Formula  Symmetry  Functional  Theoretical density [g/cc]  avg. NN distance r_NN [Å]  Lattice parameter along the a axis [Å]  Mean Ti-site bond distance (CN = 6) [Å]
cubic N4 Sc1 Ti3  Pm-3m  PBEsol  5.226  2.134  4.268  2.134